Compound; Symmetry; Case; Functional; Remark; Result; experiment
YInTe₃; Cmc2₁; -; r2SCAN+rVV10; -; "exfoliation energy (E_exf) 15.3 meV Å⁻²; non-dispersion part of the exfoliation energy 3.13 meV Å⁻²"; -
LaRh3PtB; P6/mmm; (0001) surface; RPBE; on the LaPt2 side of (0001), with the saddle 1.93 eV below the gas; dissociative adsorption barrier of gas-phase O₂ (RPBE) 0.00 eV; -
μ-Ta₇Co₆; -; compare: mixture; PBEsol against the same mixture relaxed again; -; E(compound) − E(competing-phase mixture) in PBEsol -129 meV atom⁻¹; -
ordered HgTe₀.₂₅S₀.₇₅; Pmn2₁; -; r2SCAN+rVV10; -; "ρ_calc 7.70 g/cc; E_compound − E_competing phases 46 meV atom⁻¹; cohesive energy per atom 2.01 eV per atom"; -
AgIrTe₄; P2₁/c; -; r2SCAN; -; theoretical E_gap 0.00 eV; -
NaLiS; P4/nmm; spin polarization neglected; r2SCAN; -; theoretical E_gap 3.88 eV; -
Ag8Hg4Ge3VO16; Cm; (11-1) surface; r2SCAN; -; specific surface energy 0.42 J m-2; -
C2/c ferrous metasilicate clinopyroxene; -; -; r2SCAN+U; -; E_form -2.48 eV per atom; FeSiO3 (phase not stated): formation enthalpy -276 kcal/mol, or -2.39 eV/atom (298 K)